Simulation summary

1. zircon-type samarium vanadate: r2SCAN shortest V–O distance 1.71 Å, shortest Sm–O distance 2.37 Å
2. Cu2Ga2SeS3 in C2: r2SCAN+SOC (remark: The undoped crystal's own electrons and holes change the coefficient by 10 μV/K or more up to 10¹⁸ per cm³ at 900 K, and the second set's often at heavier doping and lower temperature too. Those values hang on the gap, and on giving electrons and holes the same relaxation time. r2SCAN usually makes a gap too narrow. HSE06 gives these bands a gap of 1.93 eV) undoped conductivity σ divided by scattering time τ at 600 K 0.00013 ×10¹⁸ per Ω m s, undoped conductivity σ divided by scattering time τ at 900 K 0.0083 ×10¹⁸ per Ω m s
3. MnCr2O4 in Fd-3m, at 600 K: r2SCAN+U ω at 50% κ_ph accumulation (100 nm grains) 111 cm⁻¹, ω at 90% κ_ph accumulation (100 nm grains) 294 cm⁻¹
4. orthorhombic yttrium(III) selenide in No. 70, for T = 600 K: r2SCAN+rVV10 lattice component of thermal conductivity (κ_l) 1.8 W m-1 K-1, isotope-pure lattice thermal conductivity (LTC) 1.8 W m-1 K-1, polycrystalline lattice thermal conductivity (100 nm grain size) 1.3 W m-1 K-1, phonon thermal diffusivity 1.3 mm²/s, isochoric volumetric heat capacity 1.43 MJ/(m³ K), anharmonic linewidth/frequency (heat-capacity-weighted, %) 2.2